formula, space group, system, method, remark, result
amorphous hydrogenated silicon-rich nitride (SiN:H) with 13 atomic percent hydrogen (simulation cell Si52N56H16), -, "reaction Si-N + HF → Si-F + H-N of one molecule with one Si-N bond, one bond picked for low ETS, r = 1.78 Å, attacked Si coordination: 3 N + 1 Si, leaving N coordination: 3 Si at 103°/113° to the bond", rev-vdW-DF2 on r²SCAN+rVV10 geometries, the same calculation in r2SCAN+rVV10 missed its lab check on reaction energies; the glass is a bond-switching model; the attacked bond doesn't fully break, "reaction energy (from the free gas and the empty glass, negative if favourable) -1.30 eV"
amorphous In-Zn oxide (In:Zn = 2:1), -, "O atom (bonded to 4 In; 2.95 Å from the defect) at an O vacancy holding one H (charge -1; as H on metal; the missing O was bonded to 3 In; nearest metals In at 1.5 Å, In at 2.1 Å, In at 2.4 Å, Zn at 2.4 Å and In at 3.6 Å)", r2SCAN meta-GGA, "not checked against measurements; a learned potential made the glass; it may ionize in a larger cell; metals trap two of the electrons, and in HSE06 such forms are almost never as stable as charge +1; includes a lasting rearrangement of the glass; without the cell's charged background, about 0.2 eV higher per unit of positive charge; with the core hole its sign may differ", initial-state O 1s binding-energy shift (relative to its element's mean in the defect-free film) 0.04 eV; initial-state O 1s binding-energy shift (relative to the same atom without the defect) -0.01 eV
perovskite CaTiO3 with 3 Ti replaced by Zr in a supercell of 8 formula units, -, "one quasirandom arrangement, vanishing stress tensor, sp. gr. P1, pseudocubic directions labeled so that a ≤ b ≤ c", DFT (PBEsol), not checked against measurements, lattice constant a 3.874 Å; lattice constant b 3.884 Å; lattice constant c 3.886 Å; volume per formula unit 58.46 Å³; mean bond angle at the anions that join octahedra 149.7 degrees; largest deviation of a cell angle from 90° 1.6 degrees
B2H6 adsorbed on the clean RuAl(110) surface, -, "intact molecule, surface coverage 1.00 nm^-2", r²SCAN+rVV10, "at best metastable, as a reacted form is lower in r2SCAN+rVV10", net Bader charge on the adsorbate -0.08 e; work function change on adsorption -0.30 eV
the reaction Mo(NH)(CO)3* → Mo(NH)(CO)2* + CO* on Mo/N-terminated β-Mo2N(001), -, -, optB88-vdW//rev-vdW-DF2, this method puts whole depositions too far uphill, reaction energy (each species adsorbed separately) -0.10 eV
the reaction AlHCl2* → AlHCl* + Cl* on Al-terminated θ-CuAl2(001), -, -, r²SCAN+rVV10//rev-vdW-DF2, the same calculation in rev-vdW-DF2 missed its lab check, activation barrier from the adsorbed reactant 0.38 eV; energy of the transition state relative to the gas-phase reactant -1.53 eV
Sn_6 cluster adsorbed on the α-cristobalite SiO2(101) surface at a coverage of 4.9 single silanols/nm², -, adsorbed without reacting with the surface, rev-vdW-DF2, the same calculation in r2SCAN+rVV10 missed its lab check; the flat form isn't level, energy of the heaped or upright form less the flat-lying form -1.33 eV
"RhCl(PF3) + CH3CH2I → Rh(C2H5)ClI(PF3) (gas phase, oxidative addition)", -, -, transition-state theory with Eckart tunneling on ωB97M-V//ωB97X-D3(BJ), "this method missed its lab check on rates; needs a change of spin, so may be far slower; overstated, as the saddle lies below the reactants; may be far slower at low pressure; backside and radical paths weren't searched", "log10 of the reaction probability per collision (100 °C, singlet path, high-pressure limit) -2.0; log10 of the reaction probability per collision (200 °C, singlet path, high-pressure limit) -2.9; log10 of the reaction probability per collision (300 °C, singlet path, high-pressure limit) -3.5; log10 of the reaction probability per collision (400 °C, singlet path, high-pressure limit) -3.9"
reaction AlCl3(C2H4)(g) + e⁻ → AlCl2(C2H4)⁻(g) + Cl(g), -, -, r²SCAN-D4//ωB97X-D3(BJ), not checked against measurements, thermochemical threshold energy at 0 K 2.31 eV
the gas-phase reaction Nb(NtBu)H(NEt2)2 → Nb(NtBu)(NEt2) + HNEt2, -, -, r²SCAN-D4//PBE0-D3(BJ), not checked against measurements; a ground state's spin is unsure, reaction enthalpy at 298 K 297.8 kJ/mol
a free-standing (100) film of 2 cation layers cut from polar orthorhombic (Pca21) Hf0.5Zr0.5O2, -, "polar axis c, Hf and Zr in alternate planes, with 2 H2O taken up on each face per 26 Å² cell", r²SCAN+rVV10, "this method missed its lab check; rough, as the bare film leaves this phase", "energy change from the bare film (per H2O taken up, negative if favorable) -1.367 eV"
gas-phase reaction Ru(C2H5)Cp(CO)2 + SiH(NH2)3 → RuHCp(CO)2 + Si(NH2)3(CH2CH3), -, second reactant: a molecular model of a hydride on nitride; surface modeled: silicon nitride, r²SCAN-D4//ωB97X-D3(BJ), "not checked against measurements; part of the path wasn't followed, so the barrier may be higher", "activation enthalpy at 298 K (from separated reactants, singlet path) 157.8 kJ/mol"
Rh(OH)3(g) dissociating to Rh(OH)2(g) and OH(g), -, -, CCSD(T)//ωB97X-D3(BJ), not checked against measurements; some of this molecule's thresholds have a large triples correction, bond dissociation energy at 0 K 2.90 eV
"HfSi(210) surface reaction SiCl3I* → SiCl2I* + Cl* (Si-terminated slab, cell edges b < c < a)", -, -, rev-vdW-DF2, this method missed its lab check; an adsorbate has partly split; it probably has a faster way to split; no saddle was found on the path, energy of the proposed path's top above the adsorbed reactant 0.02 eV
tetragonal BaTiO3(001) thin film (space group P4mm) with platinum (001) top and bottom electrodes shorted together, -, "21 cation planes thick, ending in TiO2, fcc Pt strained to fit the film, abrupt single-domain model, planes counted from the interface that the polarization points away from", r²SCAN+rVV10, not checked against measurements, mean cation Bader charge in cation plane 13 2.29 e; mean cation Bader charge in cation plane 14 1.56 e; mean cation Bader charge in cation plane 15 2.29 e; mean cation Bader charge in cation plane 16 1.56 e; mean cation Bader charge in cation plane 17 2.29 e; mean cation Bader charge in cation plane 18 1.56 e
gas-phase reaction CH2CO → CH2 + CO, -, -, r²SCAN+rVV10//PBE0-D3(BJ), not checked against measurements, reaction enthalpy at 298 K 346.7 kJ/mol
alpha-gallium nitride, -, "point defect N_i, charge -1, atom: Ga with 4 N at 1.82 to 1.96 Å, 2.8 Å from the defect", HSE06 ΔSCF on r²SCAN geometries, "such values missed their lab check, which had only other elements", core-level Ga 2p binding-energy shift (relative to the perfect crystal) -0.93 eV
Mo3/Cu(100), -, minimum-energy piled-up or vertical arrangement, r²SCAN+rVV10, -, shortest Mo-Mo distance within the cluster 2.24 Å; shortest distance to a surface Cu atom 2.57 Å; net Bader charge on the cluster 0.72 e; net Hirshfeld spin moment on the cluster 0.3 μB; adhesion energy against the free cluster frozen in this shape (positive if bound) 6.07 eV
gaseous RuCp, -, name: (cyclopentadienyl)ruthenium, B2GP-PLYP-D3(BJ)//ωB97X-D3(BJ), -, vertical ionization energy 5.61 eV
reaction iPr-amd* → CH3CH(CH3)NC(CH3)NC(CH3)CH3* + H* on Co/Si-terminated CoSi(100), -, "iPr-amd: N,N'-diisopropylacetamidinate", harmonic transition-state theory on rev-vdW-DF2, this method missed its lab check on barriers, "log10 of the forward rate constant in s⁻¹ (200 °C) 4.3; log10 of the forward rate constant in s⁻¹ (300 °C) 5.7; log10 of the forward rate constant in s⁻¹ (400 °C) 6.7; log10 of the backward rate constant in s⁻¹ (300 °C, per site at unit coverages) 7.7"
"aqueous cleavage of the Sn-O bond of Sn(OH)3-OGa(OH)2(H2O) (a cluster model of an oxide of In, Ga, Zn or Sn, such as IGZO or ITO) by OH⁻", -, hydrolysis in 1 M etchant with 3 extra explicit solvent waters, r²SCAN-D4/SMD//B3LYP-D4, "this method missed its lab check; includes the metal's uptake of water; the metal may hold too few waters; forms with a further bridge, which can be much lower, were left out", "Gibbs energy of the reactant complex relative to the separated reactants (25 °C) -125.6 kJ/mol; Gibbs energy of the transition state relative to the separated reactants (Sn-O breaks, 25 °C) -79.7 kJ/mol; Gibbs energy of the product complex relative to the separated reactants (25 °C) -109.0 kJ/mol"
Nd-doped monoclinic HfO2 (P21/c) with Nd on 6.25% of cation sites and charge-compensating vacancies on 1.56% of O sites, -, "on a (001) polar-phase template at +2% epitaxial strain, in its own energetically favored orientation, one Hf30Nd2O63 quasirandom configuration", r²SCAN+rVV10, -, effective coordination number of Nd 6.2; mean bond length of Nd 2.309 Å; effective coordination number of Hf 6.6; mean bond length of Hf 2.123 Å; effective coordination number of O 3.4; mean bond length of O 2.131 Å
aqueous half-reaction [Mn(HO2)(H2O)5]²⁺ + e⁻ ⇌ [Mn(HO2)(H2O)5]⁺, -, "ligand, in any protonation state: peroxide", LC-ωPBE-D3(BJ)/SMD//B3LYP-D4 with no outer waters and a literature proton hydration energy, the same calculation in ωB97M-V/SMD missed its lab check; the method's mean absolute error on like measurements is 0.44 V; spin-contaminated, standard reduction potential vs SHE 1.02 V
bulk LaCl3, P63/m, etch reaction LaCl3(s) + 2 NH3(g) → LaCl3(NH3)2(g), ωB97M-V//r²SCAN+rVV10, only r2SCAN+rVV10 has a lab check's verdict, overall reaction energy per atom removed 1.43 eV